Simulation summary

α-cristobalite SiO2(101) with 4.9 single silanols per nm², C atom (bonded to 3 C and Sc; one of 2 alike) of intact adsorbed Sc(MeCp)3, coverage 0.61 per nm² by r2SCAN+rVV10 (remark: partly dissociated, with a bond stretched by over 18%) => minimum bond distance r_min(C–C) 1.41 Å, largest bonded C–C distance 1.50 Å, d(C–Sc) 2.52 Å, Δz above the uppermost heavy atom of the adsorbate-free surface 3.5 Å